DFT results

the reaction CH3OH* + O* → CH3O* + OH* on Mo(110) precovered with 6.2 O per nm², 1.12 nm² cell by harmonic transition-state theory on RPBE//rev-vdW-DF2 => log10 k$_{fwd}$ (s⁻¹ per site, unit coverages) at 200 °C 9.6, log10 k$_{fwd}$ (s⁻¹ per site, unit coverages) at 300 °C 10.2, log10 k$_{fwd}$ (s⁻¹ per site, unit coverages) at 400 °C 10.6, log10 of the reverse rate constant in s⁻¹ at 300 °C, per site at unit coverages 7.6
surface reaction NH$_3$* + O* → NH$_2$* + OH* on ScSi(010) (setting c < a < b) with a mixed Sc/Si surface termination by harmonic transition-state theory on rev-vdW-DF2 (remark: this method missed its lab check on barriers) => log10 of the reverse rate constant in s⁻¹ at 300 °C, per site at unit coverages 5.1
α-cristobalite SiO$_2$(101) slab with single (Q3) silanols at a coverage of 4.9 nm⁻², O atom (in C12H29O4Zr; bonded to C and Zr; one of 3 alike) of reacted Zr(OiPr)4 (turned into C12H29O4Zr (with H from the slab, on O)), adsorbed at a surface density of 0.61 × 10¹⁴ per cm² by PBEsol ΔSCF on r2SCAN+rVV10 geometries (remark: not checked against measurements; other products may be lower) => core-level O 1s binding-energy shift (relative to O bonded to C and Zr in gaseous Zr(OiPr)4) -0.49 eV
Mo$_2$N (space group I4$_1$/amd), interstitial Cr atom by r2SCAN => net Bader charge of chromium 0.36 e, atomic magnetic moment of chromium 0 Bohr magnetons, relaxation volume 15.4 Å^3, nearest Cr–N separation 2.06 angstrom, nearest Cr–Mo separation 2.17 angstrom
adsorbate-free Ru(0001), band of the bend of CH bonded to two C, Pt and Ru (the 6th highest in wavenumber of 8 such; one mode per cell) at the reacting site after the step Pt(MeCp)Me3 → C9H15Pt* + H* (Pt(MeCp)Me3 dissociates at a C-H bond of the ring's methyl), cell covering 1.0 square nanometres by r2SCAN+rVV10 (remark: not checked against measurements; the product may have lower forms) => IR intensity per cell with the field normal to the surface 0.0 km/mol
Ta$_4$N$_5$ (space group I4/m), interstitial B (B$_{\mathrm{i}}$) diffusion, B$_2$H$_6$/H$_2$ atmosphere with 1 bar of each gas, along the fastest direction [001], extrapolated from the dilute regime assuming no compound forms by PBEsol + harmonic transition-state theory on rescaled r2SCAN geometries and vibrations (remark: not checked against measurements; one hop wasn't confirmed by a DFT saddle, so a barrier may be higher; a lower path may have been missed) => log10 P (permeability in atoms/m/s, T = 100 °C) -47.3, log10 P (permeability in atoms/m/s, T = 400 °C) -13.8, log10 P (permeability in atoms/m/s, T = 800 °C) 1.8
PbTiO$_3$(001) thin-film capacitor (polar tetragonal P4mm phase) with Co-terminated CoAl(001) electrodes at zero bias (short circuit), 16 cation-plane slab terminated by TiO$_2$ at the bottom and PbO at the top, CoAl electrodes (CsCl structure type) strained in-plane to the film, abrupt interfaces, single-domain polarization by PBEsol on r2SCAN+rVV10 geometries (remark: not checked against measurements) => energy of the up-polarized state relative to the down-polarized state 0.37 J/m²
wurtzite Al$_{0.67}$Sc$_{0.33}$N(0001) sandwiched between short-circuited Ru(0001) electrodes, 8 cation planes thick, ordered alloy with zigzag chains of the rarer cation, hcp Ru strained to fit the film, abrupt single-domain model, with 2/3 N added for each outermost cation at its top interface, polarized away from the top interface by r2SCAN+rVV10 (remark: not checked against measurements) => out-of-plane internal field E$_{int}$ in the film (positive if parallel to the polarization) -4.7 MV/cm
polar orthorhombic (Pca21) HfO2 with Gd on 12.5% of the cation sites, Si on 6.25% of the cation sites and compensating vacancies on 3.12% of the O sites, stress-free, one quasi-random Hf26Gd4Si2O62 cell, uniform polarization reversal through the tetragonal structure by r2SCAN+rVV10 (remark: the polar phase is strongly distorted; includes an atom's hop to another site; the tetragonal structure is distorted; 4f levels left out) => volume per cation at the transition state 33.42 Å^3, calculated electronic band gap (at the transition state) 4.24 eV
a-Ga-Zn-O (cation ratio Ga:Zn = 5:1), O atom (bonded to 2 Ga and 1 Zn; 3.99 Å from the defect) at interstitial H (charge -1; as a hydroxyl; nearest metals Ga at 2.3 Å, Ga at 2.5 Å, Ga at 2.6 Å, Zn at 2.7 Å and Ga at 2.9 Å) by r2SCAN (remark: such values missed their lab check; a learned potential made the glass; metals trap two of the electrons) => ¹⁷O QCC (C_Q) 4.67 MHz, asymmetry parameter η of the electric field gradient tensor 0.69
Ag (space group Fm$\bar{3}$m), Cd solute atom at an Ag lattice site, coherent TB on (111), by r2SCAN (VASP) => Q$_{Bader}$(Cd), site nearest the fault plane 0.3 e, minimum Cd–Ag separation for the site nearest the fault plane 2.919 angstrom, distance of the Cd atom from its nominal position when occupying the site nearest the fault plane 0.00 angstrom, Bader charge on Cd in the bulk-like region far from the fault 0.3 e, shortest Cd–Ag bond length far from the fault 2.918 angstrom, off-center displacement of Cd far from the fault 0.00 angstrom
fluorine substituting for oxygen in amorphous Ga$_2$O$_3$, at an O site with original Ga–O bond lengths of 1.81, 1.87 and 1.92 Å by HSE06 (remark: a learned potential made the glass; not checked against measurements; one site in one model) => Fermi level, counted upwards from the conduction band minimum, at which the ion takes two electrons and parts into a neutral O vacancy and a distant ion (charge +1) -0.08 eV